Q: What does DFT (PBE) give for Ti2Fe4SnC in P4/mmm (P = 10 GPa)?
A: The density of states at the Fermi energy is 0.208 states/eV per atom.

Q: What does DFT (PBE) give for Cs2ZrF4I2 in P4/mmm?
A: The density of states at the Fermi energy is 0.515 states/eV per atom.

Q: What does DFT (PBE) give for niggliite (PtSn)?
A: The density of states at the Fermi energy is 0.385 states/eV per atom and the average vF is 9.456 10⁵ m/s.

Q: What does DFT (PBEsol) give for Y2MnNiPb2 in P-4m2?
A: The density of states at the Fermi energy is 0.790 states/eV per atom, the spin polarization around the Fermi energy is -43.28 % and the largest on-site spin moment is 3.500 μ_B.

Q: What does WC give for ZrC in P63/mmc?
A: The density of states at the Fermi energy is 0.154 states/eV per atom and the average vF is 6.652 10⁵ m/s.

Q: What does DFT (PBE) give for Bi2SbSe3 in P-3m1 (remark: doubtful)?
A: The density of states at the Fermi energy is 0.483 states/eV per atom.

Q: What does DFT (PBEsol) give for TiCoCu2 in P4mm?
A: The density of states at the Fermi energy is 0.473 states/eV per atom.

Q: What does DFT (PBE) give for GaAs (gallium monoarsenide) in P63/mmc?
A: The density of states at the Fermi energy is 0.432 states/eV per atom, the average vF is 8.072 10⁵ m/s and the E − EZB is 334.0 meV/atom.

Task: estimate the DFT (PBE) result for ZrWSi4 in F222 (same cell size and shape as TiWSi4).
Answer: density of states at the Fermi energy 0.285 states/eV per atom

Q: What does revPBE+D3(BJ) give for Al2PAs in R-3m?
A: The density of states at the Fermi energy is 0.292 states/eV per atom.

Task: estimate the DFT (PBEsol) result for YInN2 in P4/mmm ((001) biaxial strain, ε = +1%).
Answer: density of states at the Fermi energy 0.024 states/eV per atom, total energy per atom referenced to zero strain 2.570 meV/atom and average in-plane stress (σxx + σyy)/2 (tensile > 0) 3.110 GPa

Q: What does DFT-LDA give for Ti4Al2CN in P-3m1 (P = 5 GPa)?
A: The density of states at the Fermi energy is 0.478 states/eV per atom.

Task: estimate the DFT (PBE) result for CoIr3Si4 in Pm.
Answer: density of states at the Fermi energy 0.429 states/eV per atom

Q: What does DFT (PBEsol) give for Pb2HfNbO6 in P4/mmm (ε_[001] = -0.5%, uniaxial) (remark: doubtful)?
A: The density of states at the Fermi energy is 0.418 states/eV per atom.

Task: estimate the DFT (PBE) result for RbYCr2O6 in P4/mmm (uniaxial [100] strain of -3.6%, laterally clamped).
Answer: density of states at the Fermi energy 0.420 states/eV per atom, spin polarization around the Fermi energy 100 %, largest on-site spin moment 1.579 μ_B, total energy per atom referenced to zero strain 13.37 meV/atom and σ_uniaxial (tensile > 0) -10.97 GPa

Q: What does r2SCAN meta-GGA give for Co2ZrSi2 in I4/mmm ((001) biaxial strain, ε = +3%)?
A: The density of states at the Fermi energy is 0.639 states/eV per atom.

Task: estimate the r2SCAN meta-GGA result for VSi in Fm-3m.
Answer: density of states at the Fermi energy 0.923 states/eV per atom, average vF 4.018 10⁵ m/s, G_Hill 26.41 GPa, isotropic Young's modulus in the Voigt–Reuss–Hill (VRH) scheme 74.70 GPa, elastic tensor component C11 316.3 GPa and elastic tensor component C12 58.80 GPa

Task: estimate the r2SCAN meta-GGA result for VB (vanadium monoboride) in Fm-3m (ε_[110] = -2.25%, uniaxial).
Answer: density of states at the Fermi energy 0.227 states/eV per atom and average vF 4.336 10⁵ m/s

Q: What does DFT-LDA give for PbGe in F-43m (on the lattice of SnGe)?
A: The density of states at the Fermi energy is 0.122 states/eV per atom.

Task: estimate the DFT (PBEsol) result for Ag4PdNiSn2 in P-4m2 (shear strain of +3% between the [001] and [110] directions) (remark: doubtful).
Answer: density of states at the Fermi energy 0.430 states/eV per atom

Q: What does PW91 give for Al in I4/mmm?
A: The density of states at the Fermi energy is 0.459 states/eV per atom and the average vF is 14.97 10⁵ m/s.

Q: What does DFT (PBE) give for L12 Ti3Au?
A: The density of states at the Fermi energy is 1.865 states/eV per atom, the G_Hill is 30.52 GPa, the isotropic Young's modulus in the Voigt–Reuss–Hill (VRH) scheme is 85.11 GPa, the elastic tensor component C11 is 165.7 GPa, the elastic tensor component C12 is 118.7 GPa and the elastic tensor component C44 is 36.36 GPa.

Task: estimate the DFT (PBE) result for Ba2CuTe3 in P-6 (P = 8 GPa) (remark: doubtful).
Answer: density of states at the Fermi energy 0.225 states/eV per atom

Q: What does r2SCAN meta-GGA give for Mg3Al4 in C2/m ((001) biaxial strain, ε = +2%)?
A: The density of states at the Fermi energy is 0.367 states/eV per atom.